O vacancy close to the o-Hf0.5Zr0.5O2(100)/a-SiO2 heterointerface, site in the amorphous SiO2 film, 3.0 Å off interface 1, CN = 2 (Si) | DFT-HSE06 (remark: one site in one model; a metastable level; this method missed its lab check; includes rebonding) | vertical level above valence band of orthorhombic Hf0.5Zr0.5O2 (charge +1 to 0) 5.51 eV | Franck-Condon relaxation energy in charge state 0 after the vertical transition from +1 3.62 eV | configuration coordinate displacement ΔQ for the +1/0 transition 10.8 amu^½ Å